DFT results

We ran LDA on a neutral O-site vacancy (site 7 of 8) in triclinic Mg2GaAl3O8 (space group P1, no. 1) (28-atom cell, μi = μi(pure element)) (remark: doubtful: it includes the strain energy of another functional's geometry) and found that its formation energy is 4.6 eV. We ran rev-vdW-DF2 on a neutral Ga vacancy (site 2 of 2) in Sc3Ga2AlN6 (space group Cm) (36-atom cell, from the pure elements) (remark: doubtful: it includes the strain energy of another functional's geometry) and found that its formation energy is 6.6 eV.